Calculated properties

formula  space group  method  remark  energy of mixing from AgGe2P3 and AgGe2As3 in the Cc structure [meV/atom]
triclinic Ag₂Ge₄As₃P₃  P1, #1  PBEsol+D3  doubtful: it includes the strain energy of another functional's geometry  13.56